DFT results

* Pt3Cu4 (space group R3m), +3% (10-10) biaxial strain: r²SCAN volume 13.9 Å³/atom
* AgAu2Fe4 (space group Cmmm): PBEsol density of states within about 0.2 eV of the Fermi level 0.865 states/eV per atom, spin polarisation near the Fermi level -50.88 %, largest spin moment on one atom 2.528 μB
* gallium vanadate (GaVO4) (space group Cmcm), +0.75% uniaxial strain parallel to [100]: PET-OMat-S+D3(BJ) (machine-learned potential) energy relative to the unstrained cell 0.384 meV/atom, uniaxial stress, positive in tension 1.394 GPa
* Zr3TiSe4 (space group Fdd2), -2.4% biaxial strain in (100), no Poisson relaxation: PBEsol density of states within about 0.4 eV of the Fermi level 0.425 states/eV per atom, energy relative to the unstrained cell 22.73 meV/atom, mean in-plane stress, positive in tension -8.520 GPa
* Li3ClI2 (space group Imm2): PBEsol transverse speed of sound in a polycrystal 1.349 km/s, elastic Debye temperature 149.4 K
* Sr3Bi2Te6 (space group R-3m): r2SCAN+D3(BJ) hole mass (harmonic mean over directions) 0.603 m_e
* IrRu5 (space group Cmmm): r²SCAN volume 13.7 Å³/atom
* FeCo7 (space group Cmmm): rMS-RPBEl density of states within about 0.2 eV of the Fermi level 0.610 states/eV per atom, spin polarisation near the Fermi level -52.29 %, largest spin moment on one atom 2.778 μB
* C16H12Te2 (space group P2_1): r2SCAN+D3(BJ) (remark: doubtful) hole mass (harmonic mean over directions) 2.747 m_e
* La2MnPt3As4 (space group P-4m2), in the ferromagnetic phase: PBEsol density of states within about 0.4 eV of the Fermi level 0.507 states/eV per atom, spin polarisation near the Fermi level -33.07 %, largest spin moment on one atom 3.381 μB
* V2GaC MAX phase, +2.4% (10-10) biaxial strain: vdW-DF3-opt1 density of states within about 0.2 eV of the Fermi level 0.615 states/eV per atom
* Pu2Ni (space group P-62m): rVV10 (remark: not the ground state; doubtful: it includes the strain energy of another functional's geometry) formation energy -0.13 eV/atom
* Ta4Nb4Mo (space group I4/mmm): PET-OMat-S (machine-learned potential) lowest optical phonon at the zone centre (negative if imaginary) 87.45 cm⁻¹
* C4H8N3O4P (space group P1), at 4.5 GPa: rVV10 (remark: doubtful) mean electron effective mass 1.98 m_e
* LiNaTa2O6 (space group Amm2): PBEsol density 6.588 g/cm³, mean distance to the nearest neighbour 1.983 Å, lattice constant a 7.848 Å, lattice constant b 5.537 Å, lattice constant c 5.660 Å, mean distance from the Li site to its 12 nearest neighbours 2.768 Å
* AlGa3AsSb3 (space group P3m1): r²SCAN formation energy -0.25 eV/atom